| compound | space group | functional | calculated band-gap energy [eV] | measured |
|---|---|---|---|---|
| francium protactinium telluride FrPaTe₃ | Pm3̄m, #221 | hybrid DFT (HSE06) | 0.85 | - |
| Cs2Hg3Se4 | Ibam | hybrid DFT (HSE06) | 2.26 | band gap = 2.1 eV |
| CuAgAu₂ intermetallic | Pmm2, #25 | hybrid DFT (HSE06) | 0.00 | - |
| CsSbPoO₆ | Imma, #74 | DFT (r2SCAN) | 0.33 | - |